DFT results

Compound; Symmetry; Case; Method; Result
rhombohedral In1 Sb1 Te2; R3m, #160; -; r2SCAN+rVV10; "dω_max/dP 1.8 cm-1/GPa; Grüneisen parameter γi of the highest-wavenumber mode 0.30; lowest mode Grüneisen parameter γi, excluding modes below 50 cm-1 -4.2; incompressibility 25 GPa"
monoclinic Cu1 Mg2 O8 V2; P21/c, #14; at a temperature of 600 K; r2SCAN meta-GGA; "upper cut-off frequency enclosing 50% of the integrated spectral thermal conductivity κ(ω) 69 1/cm; upper cut-off frequency enclosing 90% of the integrated spectral thermal conductivity κ(ω) 242 1/cm"